crystal & symmetry & method & EFG V$_{zz}$ (Hf) [×10²¹ V/m²] & electric field gradient asymmetry η at the hafnium nucleus & magnitude of the Hf quadrupole coupling constant [MHz] & highest zero-field quadrupole resonance frequency of the Hf nuclei [MHz] & EFG V$_{zz}$ (Nb) [×10²¹ V/m²] & electric field gradient asymmetry η at the niobium nucleus \\
\hline
Hf2NbNi & P4/mmm & DFT (r2SCAN) & 2.69 & 0.00 & 219 & 47.0 & 4.05 & 0.00 \\